{"compound": "Li4AgNI2", "space_group": "Immm", "method": "r2SCAN meta-GGA", "remark": "doubtful", "directionally averaged hole effective mass (harmonic mean) [mₑ]": 1.161}